Simulation summary

| crystal | space group | case | theory | result |
|---|---|---|---|---|
| SrMgAu4Al2 | R-3m, no. 166 | - | DFT-r2SCAN | small-sphere absorption in water over the 400–700 nm range 18 μm²/μm³; small-sphere absorption in water over the 700–1350 nm range 2.5 μm²/μm³ |
| Ag2CoF6 | P42/mnm, no. 136 | - | DFT-HSE06 | calculated bandgap energy 0.0 eV |
| Cd2PbSiAs4 | I-4, no. 82 | - | r2SCAN+rVV10 | DOS effective mass md* of the conduction band 0.017 m_e; Nc at room temperature 5.7e+16 cm^-3; energy difference between the first and second conduction bands 1.65 eV; effective mass of a hole (m*h) 0.53 m_e; hole density-of-states effective mass 1.5 m_e; Nv at room temperature 4.5e+19 cm^-3 |
| Cu7Ag | I4/mmm, no. 139 | - | DFT-r2SCAN | Bader volume averaged over Cu sites 11.7 Å^3; Bader volume averaged over Ag sites 15.4 Å^3 |
| AcP3N6 | Ibam, no. 72 | - | DFT-r2SCAN | me* 0.74 m_e |
| Y2AlGe6 | C2/m | - | DFT-r2SCAN | volume per atom 20 Å³ per atom |
| La2HfIn9 | P4/mmm, no. 123 | - | DFT-r2SCAN | real part of the relative permittivity at 633 nm -14; imaginary permittivity ε″ at 633 nm 24 |
| Zr3C2S | P63/mmc | - | DFT-r2SCAN | real part of the relative permittivity at 633 nm -0.27; imaginary permittivity ε″ at 633 nm 15 |
| MoMnB2 | Amm2 | - | DFT-r2SCAN | zz component of the Mo electric-field-gradient tensor in its principal axis system 3.78 ×10²¹ V/m²; asymmetry parameter of the electric field gradient at Mo 0.27; size of the Mo NMR quadrupolar coupling CQ 2.01 MHz; highest Mo NQR frequency 0.595 MHz; zz component of the Mn electric-field-gradient tensor in its principal axis system -1.63 ×10²¹ V/m²; asymmetry parameter of the electric field gradient at Mn 0.09 |
| Mg4NiIr | P4/mmm, no. 123 | 193Ir Mössbauer parameters | DFT-r2SCAN | Ir Mössbauer isomer shift with respect to iridium metal -0.19 mm/s |
| YAgMgF6 | P42nm, no. 102 | - | DFT-r2SCAN | volume per atom 15 Å³ per atom |
| K3Tl2PaSe6 | C2/m | - | r2SCAN+rVV10 | average K Bader charge 0.80 e; average Tl Bader charge 0.67 e; average Pa Bader charge 2.17 e; average Se Bader charge -0.98 e |
| Mg2PtIn | P63/mmc | - | DFT-r2SCAN | DOS at EF with SOC 0.32 per eV per atom |
| C10H13NO4 | P-1, no. 2 | - | r2SCAN+rVV10 shifted to the HSE06 gap | n(0) 1.68; high-frequency dielectric constant ε∞ 2.82; refractive index at 589 nm 1.71; long-wavelength birefringence 0.264; double refraction for 589 nm light 0.298; Abbe value 30 |
| ScHf5Rh6 | Cmmm, no. 65 | - | DFT-r2SCAN | real part of the relative permittivity at 633 nm -3.9; imaginary permittivity ε″ at 633 nm 8.0 |
| Mg2Zr7 | P-31m | - | DFT-r2SCAN | Drude plasma energy ħΩ_p 2.39 eV; root-mean-square Fermi velocity 2.47 ×10⁵ m/s; bulk resistivity × electron mean free path 23.4 ×10⁻¹⁶ Ω m²; smallest intraband plasma frequency 1.73 eV; plasma frequency along the direction where it is highest 2.66 eV; resistivity scaling figure of merit ρλ for the best axis 19.6 ×10⁻¹⁶ Ω m² |
| Ba3In2Ge2 | Immm | - | DFT-HSE06 | calculated bandgap energy 0.0 eV |
| RbTlCeCl6 | P-31c, no. 163 | - | r2SCAN+rVV10 | energy above the convex hull 57 meV atom⁻¹; atomization energy per atom 3.77 eV per atom; density ρ 3.50 g/cm^3; energy of formation including the spin-orbit interaction -2.044 eV per atom |
| KMgZnBr5 | C2/c, no. 15 | - | r2SCAN+rVV10 | energy separation between the two highest valence bands 0.00 eV |
| C9H5CrNO4 | P21/c, no. 14 | - | r2SCAN+rVV10 | Bader volume averaged over N sites 11.6 Å^3; Bader volume averaged over H sites 6.0 Å^3; Bader volume averaged over Cr sites 8.0 Å^3; Bader volume averaged over C sites 9.8 Å^3; Bader volume averaged over O sites 17.5 Å^3 |
| RbNiPu2S4 | Cmcm, no. 63 | - | DFT-r2SCAN | size of the Ni NMR quadrupolar coupling CQ 23.0 MHz; highest Ni NQR frequency 12.8 MHz |
| Ba3Ta2O8 | R-3m, no. 166 | - | r2SCAN shifted to the HSE06 gap | n(0) 1.88; high-frequency dielectric constant ε∞ 3.53; refractive index at 589 nm 1.91; long-wavelength birefringence 0.020; double refraction for 589 nm light 0.021; Abbe value 44 |
| La2Pt7Al12 | P-6, no. 174 | - | DFT-r2SCAN | average La Bader charge 1.57 e; average Pt Bader charge -3.61 e; average Al Bader charge 1.85 e |
| FrK2TaPo4 | I-42m, no. 121 | - | r2SCAN+rVV10 | formation enthalpy -0.7 eV per atom |